{"formula": "Ru(0001) bonded to ZrO2(001) (tetragonal zirconia type)", "xc": "r2SCAN+rVV10", "interlayer distance at the interface [Å]": 1.79}
{"formula": "Pt(111) bonded to fluorite-type CdF2(111)", "xc": "r2SCAN+rVV10", "interlayer distance at the interface [Å]": 2.31}
{"formula": "Co(0001) on Sc2O3(110) (bixbyite structure)", "xc": "r2SCAN+rVV10", "interlayer distance at the interface [Å]": 1.80}
{"formula": "Ag(111) bonded to Ga2O3(100) (β-gallia type)", "xc": "r2SCAN+rVV10", "interlayer distance at the interface [Å]": 2.61}